DFT results

the Ni impurity in the coherent twin boundary (Σ3 [1-10](111) symmetric tilt) of FCC Rh (replacing Rh, 1.33 solute atoms per nm²) was studied in GGA-PBEsol (remark: the functionals differ on the solute's moment), where its local magnetic moment on the Ni solute equals 0.00 μB.